Calculated properties

SnZrTe (space group I4/mmm)
functional: r²SCAN+rVV10
volume: 29.0 A^3/atom